Simulation summary

Formula, Symmetry, Case, Theory, Remark, Result
Ge4SeTe3, C2/m, -, DFT-PBEsol, doubtful: the gap is so narrow that the bands may be inverted, m_h* (harmonic average over directions) 0.058 m_e
ordered Ge0.2Si0.8, "R3m, no. 160", -0.75% isotropic strain within the (0001) plane, DFT-PBEsol, -, m_h* (harmonic average over directions) 0.193 m_e; energy relative to the unstrained structure 1.628 meV atom⁻¹; average in-plane stress (tensile positive) -1.640 GPa
HfSnO4, "Cmmm, no. 65", -, vdW-DF, -, lowest optical-branch frequency at the BZ center (negative for an imaginary mode) 111.6 cm⁻¹
Ba3Os2MnO9, "P3m1, no. 156", -, PBE+U, -, largest local magnetic moment (spin contribution) 4.560 Bohr magnetons
Fe5Co3Pt2, R-3m, -, DFT-PBE, -, calculated bandgap energy 0.00 eV
AlB5N6, "P-6m2, no. 187", -, HSE06@PBE, -, calculated bandgap energy 5.14 eV
GaAlO3, R3m, +1% biaxial strain in the (0001) plane, PBE+D4, -, conduction-band effective mass 0.31 m_e
GeSi2N4, Imma, -, DFT-PBEsol, -, unit-cell edge length a 5.584 Å; unit cell dimension b 5.604 Å; c-axis length 7.915 Å; density ρ 4.956 g/cm³; avg. NN distance r_NN 1.827 Å; minimum distance from Ge to its nearest neighbors 1.958 Å